First-principles data

crystal, system, functional, remark, result
clean (111) facet of bixbyite-structured In2O3, "N atom (bonded to 2 C and Si, and to In of the surface; one of 2 alike) of intact adsorbed SiMe2(NMe2)2, coverage 0.56 per nm²", PBEsol ΔSCF on r2SCAN+rVV10 geometries, not checked against measurements, change in N 1s binding energy from that of N bonded to one Si and 2 C in bis(dimethylamino)dimethylsilane vapour 1.14 eV
O-Al2 dangling bond near the amorphous-Al2O3/monolayer-MoS2 heterointerface, "1.6 Å into the amorphous Al2O3 from interface 1, total charge 0, reaction: O-H + H′2 → O-H′ + HH′", RPBE, "one path at one site in one model; an end point may not be fully relaxed; more than one step, with one saddle converged; not checked against measurements", saddle-point energy measured from the neutral passivated site and a gas-phase H2 molecule at infinite separation 1.71 eV
p(2×2) asymmetric-dimer reconstruction of clean Si(100), "N atom (in C8H24N4Ta; bonded to 2 C and Ta, and to Si of the surface) of reacted Ta(NMe2)5 (split into C6H18N3Ta (on Si) and 2 × C2H6N (on Si)), coverage 0.85 per nm²", r2SCAN ΔSCF on r2SCAN+rVV10 geometries, not checked against measurements; other products may be lower, "core-level N 1s binding-energy shift relative to N bonded to 2 C and Ta in gaseous Ta(NMe2)5, a mean over 5 such atoms 1.22 eV; initial state contribution to the N 1s XPS shift relative to N bonded to 2 C and Ta in Ta(NMe2)5 vapour, mean of 5 such atoms 2.76 eV; relaxation contribution to the N 1s BE shift relative to N bonded to 2 C and Ta in the free Ta(NMe2)5 molecule, a mean over 5 such atoms -1.54 eV"
"hydroxylated wurtzite ZnO(10-10), with 3.0 terminal OH, 3.0 bridging OH and 3.0 H2O per nm²", "O atom (in C5HF6O2; bonded to C, and to Zn of the surface) of reacted hexafluoroacetylacetone (enol) (split into C5HF6O2 (on Zn) and H (on O)), coverage 0.75 per nm²", r2SCAN ΔSCF on r2SCAN+rVV10 geometries, not checked against measurements; other products may be lower, O 1s binding energy shift with respect to O bonded to C in Hhfac vapor -2.27 eV; initial-state part of the O 1s shift (relative to O bonded to C in gaseous Hhfac) -0.84 eV; final-state part of the O 1s core-level shift relative to O bonded to C in gas-phase Hhfac -1.43 eV
clean Re(0001), "reaction CoCp(CO)2 → Co(C5H5)(CO)* + CO* (dissociative adsorption), 1.05 nm² cell", rev-vdW-DF2//r2SCAN+rVV10, not checked against measurements, "adsorption energy before reaction, E(adsorbed) − E(separated) -3.40 eV; energy of the product relative to the separated reactants -3.67 eV; reaction energy relative to the separated reactants, product at the best site found -3.77 eV"
the reaction TaH3Cp2(g) + 4 SiHCl3(g) + 13/6 H2(g) → TaSi2(s) + 10/3 CH3CCH(g) + 2 SiCl2(g) + 8 HCl(g), -, RPBE//rev-vdW-DF2, "this method missed its lab check, putting depositions too far uphill", reaction energy (electronic) 11.29 eV; Gibbs free energy change at 200 °C for gaseous reactants and products each at 1 bar 6.19 eV; Gibbs free energy change at 300 °C for gaseous reactants and products each at 1 bar 5.15 eV; Gibbs free energy change at 400 °C for gaseous reactants and products each at 1 bar 4.13 eV
monoclinic HfO2, "Ca_{Hf}–S_{O} pair, charge -1, spin 1/2, on the O site with 3 Hf at a mean 2.08 Å, about C1 symmetry, nucleus: O with 2 Hf at 1.97 to 2.03 Å and 1 Ca at 2.22 Å, 3.11 Å from the atom with the most spin", r2SCAN on HSE06 geometries, this charge is never the stable one; in a test radical the isotropic part was over 25% off the all-electron value, ¹⁷O isotropic hyperfine coupling constant -6.70 MHz; uniaxial hyperfine constant b of the oxygen-17 nucleus (A∥ = a + 2b) -2.98 MHz
Ni(CH2CHCH2)Cp adsorbed on Si-terminated NiSi2(111) precovered with 5.2 CH2CHCH2 per nm², 1.15 nm² cell, rev-vdW-DF2, this method missed its lab check on clean surfaces; the search may have missed a lower arrangement of the layer; it binds differently on the clean surface, coverage-induced change in adsorption energy from the clean surface (positive if weaker) 1.15 eV